When B-tantalum pentoxide is calculated with G0W0+BSE, the lowest direct exciton binding energy is 0.486 eV, the excitation energy of the lowest-lying bright excitonic state is 4.736 eV and the index of refraction n at a wavelength of 589 nm accounting for electron-hole attraction is 2.349. In experiments on Ta2O5 (phase not stated), the refractive index is 2.24 (single crystal, at 514.5 nm).
When Ti4S2Te3Se3 (Pm) is calculated with DFT (r2SCAN) (remark: doubtful: it includes the strain energy of another functional's geometry), the E_form is -1.06 eV per atom.
When Ti5CrMn6 (Immm, no. 71) (external pressure of 2.5 GPa) is calculated with DFT (PBEsol), the mean density of states in a window of roughly ±0.4 eV centred on E_F is 0.918 states/eV per atom.
We ran SOGGA on ordered Si2.5Ge1.5C (R3m, no. 160) (applied [11-20]–[1-100] shear of +4.5%) and found that its mean density of states in a window of roughly ±0.2 eV centred on E_F is 0.150 states/eV per atom.
When In2Ga2Al2PN5 (C2, no. 5) is calculated with DFT (r2SCAN), the volume is 13.6 Å³ per atom.
We ran hybrid DFT (HSE06) on Pd3Sb4 (C2/m, no. 12) (external pressure of 7.5 GPa) and found that its mean density of states in a window of roughly ±0.2 eV centred on E_F is 0.334 states/eV per atom.
We ran rMS-RPBEl on ordered Hf0.5Zr0.5Zn6In (I4/mmm, no. 139) and found that its volume is 16.8 Å³ per atom.
When YHfNi2 (P4/mmm, no. 123) (constrained to the YHfIr2 lattice) is calculated with DFT (PBEsol), the mean density of states in a window of roughly ±0.2 eV centred on E_F is 0.726 states/eV per atom and the average Fermi velocity is 3.902 10⁵ m/s.
We ran SevenNet-l3i5 (machine-learned potential) on LuZr4TiGe4 (P4/m, no. 83) and found that its wavenumber of the lowest-lying optical phonon at the Brillouin zone centre (negative if imaginary) is 74.64 cm^-1.
We ran HSE06+D3(BJ) on HfPtSe2Te2 (P3m1, no. 156) (constrained to the TiPtSe2Te2 lattice) and found that its calculated band gap is 0.00 eV.
We ran DFT (r2SCAN) on ZrRh6Al (P4/mmm) (+2% biaxial strain in the (001) plane, other dimensions held) (remark: doubtful) and found that its ΔE vs. the undeformed cell is 16.71 meV atom⁻¹.
When ZrTa2Fe3 (P4/mmm, no. 123) is calculated with AM05, the volume is 14.3 Å³ per atom.